Calculated properties

Task: estimate the r2SCAN+D3(BJ) result for triclinic C$_{12}$H$_{12}$N$_2$Te$_2$ (P-1, triclinic) (+3% [001] uniaxial strain, lateral dimensions fixed).
Answer: CBM effective mass 1.18 m0

Q: What does PBEsol give for BaSnZrTiO6 (P4mm) (remark: doubtful)?
A: The CBM effective mass is 0.80 m0.

Task: estimate the r2SCAN result for triclinic Al$_2$In$_2$Cu$_4$S$_6$TeSe (P1, triclinic) (external pressure of 0.5 GPa).
Answer: CBM effective mass 0.18 m0

Q: What does r2SCAN+D3(BJ) give for monoclinic C$_2$H$_6$Zn (P2$_1$/c, monoclinic) (external pressure of 2 GPa)?
A: The CBM effective mass is 1.74 m0.